orthorhombic PdNiTlF5 (space group #74)
functional: r2SCAN+U
n-type DOS effective mass: 2.8 mₑ
NC (300 K): 1.2e+20 cm⁻³
splitting between the lowest CB and the next like-spin CB: 0.30 eV
effective mass of holes: 1.2 mₑ
hole DOS effective mass: 3.5 mₑ
effective density of states in the valence band at 300 K: 1.6e+20 cm⁻³

rhombohedral Rh9Y2La (space group #166)
functional: r2SCAN
C11: 270 GPa
C12: 141 GPa
C13: 113 GPa
C33: 296 GPa
C44: 34.4 GPa
C14: 20.3 GPa

Hf11Ga10 (space group I4/mmm)
functional: r2SCAN
resistivity × MFP, worst axis: 62.1 ×10⁻¹⁶ Ω m²

orthorhombic Al3V2Ti3 (space group #71)
functional: r2SCAN
net spin moment: 0.00 Bohr magnetons per atom

scrutinyite (PbO2)
functional: r2SCAN
optical absorption per unit volume of a small spherical particle in water between 400 and 700 nm: 7.8 μm²/μm³
optical absorption per unit volume of a small spherical particle in water between 700 and 1350 nm: 3.3 μm²/μm³

triclinic C13H17ClN4O3 (space group #2)
functional: r2SCAN+rVV10
energy offset between the first and second valence bands: 0.01 eV

hexagonal Mg5La (space group #191)
functional: r2SCAN
electric field gradient Vzz at La: -1.83 ×10²¹ V/m²
(Vxx − Vyy)/Vzz at the La site: 0.00
La quadrupolar coupling constant CQ (absolute value): 9.14 MHz
La NQR frequency ν_NQR (highest line): 1.96 MHz

Cs2Pb2UTe6 (space group C2/m)
functional: r2SCAN+rVV10 shifted to the HSE06 gap
refractive index approximately perpendicular to (001) at a wavelength of 589 nm: 2.78
refractive index at 589 nm for light polarized along b: 3.55
refractive index at 589 nm for light polarized at 9° to a: 3.73

tetragonal Co2CeAs2 (space group #139)
functional: r2SCAN
minimum cobalt–arsenic bond distance d_min: 2.33 angstrom
minimum cerium–arsenic bond distance d_min: 3.18 angstrom

MgPbAt4 (space group C2/m)
functional: r2SCAN+rVV10
volume per atom: 41.4 Å³ per atom

rhombohedral Pd9LaCa2 (space group #166)
functional: r2SCAN
volume per atom: 18.6 Å³ per atom

cubic TlPdZrLi (space group #216)
functional: r2SCAN
minimum lithium–thallium bond distance d_min: 2.83 angstrom
minimum lithium–zirconium bond distance d_min: 2.83 angstrom
minimum zirconium–palladium bond distance d_min: 2.83 angstrom

K2MgHf2Te6 (space group C2/m)
functional: r2SCAN+rVV10
average Bader volume of K: 22.9 Å^3
average Bader volume of Mg: 6.7 Å^3
average Bader volume of Hf: 15.0 Å^3
average Bader volume of Te: 47.3 Å^3

cubic AgPdBa2 (space group #225)
functional: r2SCAN
partial DOS of Ba 5d states at EF per eV and Ba atom: 0.69
partial DOS of Pd 4d states at EF per eV and Pd atom: 0.079
partial DOS of Ag 4d states at EF per eV and Ag atom: 0.019

cubic SnNiCoTi (space group #216)
functional: r2SCAN with spin–orbit coupling
magnetocrystalline anisotropy K: -0.086 MJ/m³
MCA energy: -0.030 meV per magnetic atom

orthorhombic CuCaAs2 (space group #63)
functional: r2SCAN
Drude plasma energy ħΩ_p: 5.85 eV
root-mean-square Fermi velocity: 9.85 ×10⁵ m/s
product of resistivity and mean free path: 15.0 ×10⁻¹⁶ Ω m²
minimum plasma frequency: 1.61 eV
maximum plasma frequency: 8.30 eV
product of resistivity and electron mean free path along the most favourable axis: 8.01 ×10⁻¹⁶ Ω m²